DFT results

When In2Ge2O7(31-2) (C2/m, No. 12) is calculated with r2SCAN, the surface energy is 1.18 J/m2.

We ran r2SCAN on the (20-1) surface of SrPd3P2 (C2/m) and found that its surface energy is 0.94 J/m2.

We ran r2SCAN+rVV10 on SnHgRb2Te4(211) (I-42m, No. 121) and found that its surface energy is 0.35 J/m2.

When RhY3(021) (Pnma, No. 62) is calculated with r2SCAN, the surface energy is 1.09 J/m2.

We ran r2SCAN+rVV10 on ZrBaO3(001) (Imma, No. 74) and found that its surface energy is 1.53 J/m2.

When Nb2SrO4(010) (Pbcm, No. 57) is calculated with r2SCAN+rVV10, the surface energy is 1.33 J/m2.

We ran r2SCAN on the (101) surface of Ba2AsCl (I41/amd) and found that its surface energy is 0.37 J/m2.

When defect chalcopyrite In2ZnTe4(102) is calculated with r2SCAN+rVV10, the surface energy is 0.51 J/m2.

When Al2SiSe(102) (I-42d, No. 122) is calculated with r2SCAN+rVV10, the surface energy is 0.95 J/m2.

When RhZr3O(001) (Cmcm, No. 63) is calculated with r2SCAN+rVV10, the surface energy is 2.03 J/m2.

We ran r2SCAN on RuMgLaBaO6(2-1-13) (R3, No. 146) (remark: may be polar) and found that its surface energy is 1.43 J/m2.

When the (110) surface of Al2MoO6 (P42/mnm) is calculated with r2SCAN, the surface energy is 0.80 J/m2.

We ran r2SCAN+rVV10 on the (121) surface of Ta4W (I4/m) and found that its surface energy is 3.09 J/m2.

When the (100) surface of half-Heusler MnNiSb (F-43m) is calculated with r2SCAN, the surface energy is 1.47 J/m2.

We ran r2SCAN+rVV10 on Zr4N(010) (Cmce, No. 64) and found that its surface energy is 1.91 J/m2.

When the (331) surface of MnPtSb (F-43m) is calculated with r2SCAN, the surface energy is 1.13 J/m2.